Simulation summary

amorphous SiO2 with 4.1 OH per nm², reaction O-[C4H12NSi]* + Hf(NEtMe)4 → O-Hf(NEtMe)3* + [C4H12NSi]NEtMe (Hf(NEtMe)4 = tetrakis(ethylmethylamido)hafnium) at a full inhibitor layer of bis(dimethylamino)dimethylsilane (bound by SiMe2(NMe2)2 + H* → SiC4H12N* + C2H7N; 2.1 per nm²), less one molecule per cell,, 1.45 nm² cell by r2SCAN+rVV10 (remark: one patch of a glass that a learned potential made; the reference layer relaxed to a lower form; the slab has a lower form) → reacting Si–N bond distance at the saddle point 2.55 Å, reacting Hf–O bond distance at the saddle point 2.84 Å, reacting Si–O bond distance at the saddle point 1.76 Å, reacting Hf–N bond distance at the saddle point 2.21 Å